1. Sr2Mn2SnO8 (C2/m), (110) surface, 5.2 Å film: DFT-r2SCAN electron affinity (EA) 3.33 eV
2. K2VBr6 (Fm-3m), (111) surface, 5.9 Å film: r²SCAN+SOC largest single-site spin moment (m_max) 1.193 Bohr magnetons, magnitude of the largest atomic orbital magnetic moment 0.168 Bohr magnetons
3. monoclinic indium orthovanadate (C2/m, No. 12), In-site Pb (site 1 of 2), 1 of 4 replaced: revTPSS total magnetization of the cell 0.999 Bohr magnetons, largest single-site spin moment (m_max) 0.254 Bohr magnetons
4. B2 CoFe: DFT (LDA) mean density of states in a window of roughly ±0.4 eV centred on E_F 1.027 states/eV per atom, spin polarization near E_F -68.79 %, largest single-site spin moment (m_max) 2.762 Bohr magnetons [experiment: ordered moment = 2.9 μB (for Fe)]
5. W2C (P-31m), (11-20) surface, 5.2 Å film: BEEF-vdW mean density of states in a window of roughly ±0.2 eV centred on E_F 0.574 states/eV per atom
6. BaMgS2O8 (R-3), neutral S vacancy, 48-atom cell: DD-PBE0 calculated highest occupied to lowest unoccupied eigenvalue gap 5.258 eV, total magnetization of the cell 6 Bohr magnetons, largest single-site spin moment (m_max) 1.487 Bohr magnetons
7. orthorhombic Ba2Ti13O22 (Cmce, No. 64), O-site F (site 5 of 7), 1 of 44 replaced: DFT (LDA) calculated highest occupied to lowest unoccupied eigenvalue gap 0.000 eV
8. Ba3IrO6 (C2/m), (010) surface, 6.0 Å film: DFT-HSE06 (remark: not the ground state) electron affinity (EA) 2.41 eV
9. trigonal ZrTa2Pt2Se10 (P-3m1, No. 164), neutral Se vacancy (site 5 of 5), relative to the pure elements, supercell of 45 atoms: rVV10 formation enthalpy 1.66 eV
10. rhombohedral La2BiTe (R-3m, No. 166), Te-site Se, 1 of 7 replaced: DFT-PBEsol ΔE_sub -0.60 eV
11. cubic CaCu4In (F-43m, No. 216), Ca-site Ti, 1 of 4 replaced: DFT-HSE06 ΔE_sub 0.74 eV
12. BaPdCl4 (Pbcn): rVV10 (remark: doubtful: it includes the strain energy of another functional's geometry) E_f -1.72 eV/atom
13. monoclinic Ga2Al5N7(0 0 1) slab (C2/m, No. 12), 12.8 Å slab: DFT (LDA) calculated lowest direct bandgap 1.972 eV
14. cubic Ba2RuAlO6 (Fm-3m, No. 225), neutral O vacancy, relative to the pure elements, supercell of 30 atoms: SevenNet-l3i5 (machine-learned potential) (remark: not the ground state) formation enthalpy 2.97 eV
15. orthorhombic Cu2Au6In (Immm, No. 71): DFT-PBEsol average volume per atom 16.3 A^3/atom
16. Y2Rh3Si (R-3m), neutral Si vacancy, 24-atom cell, from the pure elements: DFT-PBEsol formation enthalpy 3.72 eV